Computed values

Q: What does DFT-PBEsol give for Ca-doped Σ5 (001) twist grain boundary in bcc Mo (1 solute atom per 0.99 nm²) (remark: the same calculation in r2SCAN missed its lab check)?
A: The solute segregation energy to the lowest-energy site from a substitutional site in bulk Mo (negative if bound) is -0.94 eV.

Q: What does ωB97M-V//r²SCAN+rVV10 give for NO adsorbed on bare GaN(10-10) (coverage 1.01 per nm², intact) (remark: not checked against measurements)?
A: The adsorption energy, defined as E(adsorbate/surface) − E(surface) − E(free adsorbate) is -0.83 eV.